compound & space group & theory & result \\
\hline
hexagonal Mn$_3$Ta$_2$Si & P6$_3$/mmc & r2SCAN meta-GGA & unscreened free-carrier plasma energy ħω_p 2.52 eV; minimum unscreened plasma energy over polarizations 2.36 eV; position of the lowest plasmon resonance 21.44 eV; solar absorptance at zero transmittance 39 %; T$_{lum}$ (film thickness 10 nm) 17 %; spectral extent of optical hyperbolicity 0.00 eV \\
trigonal FeMnV & P3m1 & r2SCAN meta-GGA & heat of formation -0.12 eV atom⁻¹ \\